First-principles data

Q: What does DD-PBE0 give for the V_Te⁰ defect (next to 1 Ca, 3 Pb and 2 Sn) in CaPb2SnTe4 in No. 10 (cell size N_atoms = 32)?
A: The theoretical widest gap in the density of states around EF is 0.783 eV and the theoretical occupied-unoccupied gap is 0.783 eV.